Calculated properties

compound, symmetry, theory, remark, formation energy [eV/atom], measured
chalcopyrite AgAlS2, I-42d, PBE+D3(BJ), -, -0.82, -
Ag2HgSn, "F-43m, cubic", r2SCAN, -, 0.18, -
Ta5TiC6, Cmmm, RPBE, doubtful: it includes the strain energy of another functional's geometry, -0.71, -
MgCdAlGa3Se8, "R3m, rhombohedral", MACE-MPA-0 (machine-learned potential), -, -0.64, -
WNbO4, "P-6m2, hexagonal", PBE+D3(BJ), -, -2.04, -
La5Pb3, "P6_3/mcm, hexagonal", PBE, -, -0.56, formation enthalpy -575.7 kJ/mol (direct isoperibol calorimetry)
Hf2TiC3, "P-3m1, trigonal", LDA, -, -0.95, -
Nb2CSi, "Pmmn, orthorhombic", PBE, -, -0.37, -
CaCdO2, P4/mmm, r²SCAN+rVV10, doubtful: it includes the strain energy of another functional's geometry, -1.95, -
ZnN2H4Te, "P2_1, monoclinic", LDA, doubtful: it includes the strain energy of another functional's geometry, -0.38, -
PbGe, "F-43m, cubic", PBEsol, -, 0.26, -
WGeO4, "Pnna, orthorhombic", PBE, -, -1.83, -
Sn11Si, "Cm, monoclinic", PET-OMat-S (machine-learned potential), -, 0.04, -
VNbN2, "P-3m1, trigonal", PBEsol, -, -1.17, -
Hf3MoN4, "Imm2, orthorhombic", PBE, doubtful: it includes the strain energy of another functional's geometry, -1.48, -
CoInNi, "P3m1, trigonal", revPBE, doubtful: it includes the strain energy of another functional's geometry, 0.39, -
NaBiS2, "P4/mmm, tetragonal", PBE+D3(BJ), -, -0.81, -
ZrSiC2, P3m1, PBE, -, -0.09, -
MgPbO2, P4mm, rev-vdW-DF2, -, -1.85, -
TaIrAl2, "I-4m2, tetragonal", PBE, doubtful: it includes the strain energy of another functional's geometry, -0.44, -
Fe3Pt2Pd3, "P-4m2, tetragonal", r2SCAN, doubtful: it includes the strain energy of another functional's geometry, -0.20, -
NiAg3, "Pm-3m, cubic", PBE, -, 0.18, -
BeZn3Hg3S7, "R3m, rhombohedral", PET-OMat-S (machine-learned potential), -, -0.48, -
ThGa12, "Fm-3m, cubic", AM05, -, 0.08, -
SnReS4, "P3m1, trigonal", rev-vdW-DF2, -, -0.33, -
Mg3Al2SnO8, "Cm, monoclinic", r2SCAN, -, -2.83, -
Li4Cr5O12, "P-3, trigonal", PBE+U, -, -2.09, -
YGaO3, "R-3c, rhombohedral", SevenNet-l3i5 (machine-learned potential), -, -2.63, -
AsPSeTe2, "R3m, rhombohedral", PBE+D2, doubtful: it includes the strain energy of another functional's geometry, 0.01, -
YSc4N5, "I4/m, tetragonal", PBEsol, doubtful: it includes the strain energy of another functional's geometry, -1.99, -
CsPbClBr2, P4/mmm, PBE+D3, -, -1.75, -
Ag2MgPb, "P6_3/mmc, hexagonal", PBE, -, 0.11, -